{"formula": "InGaZnO4 in the amorphous state", "case": "O atom (bonded to 1 In, 1 Ga and 2 Zn; 2.85 Å from the defect) at an O vacancy holding one H (charge -1; as H on metal; the missing O was bonded to 2 In, 1 Ga and 1 Zn; nearest metals Zn at 1.6 Å, Ga at 2.2 Å, In at 2.4 Å, Ga at 3.1 Å and In at 3.3 Å)", "xc": "DFT-r2SCAN", "remark": "not checked against measurements; a learned potential made the glass; metals trap two of the electrons, and in HSE06 such forms are almost never as stable as charge +1; without the cell's charged background, about 0.2 eV higher per unit of positive charge; with the core hole its sign may differ", "initial-state oxygen 1s core-electron binding energy minus its mean value in the film without defects [eV]": 0.15, "O 1s binding energy shift without final-state effects, relative to the same atom in the absence of the defect [eV]": 0.14}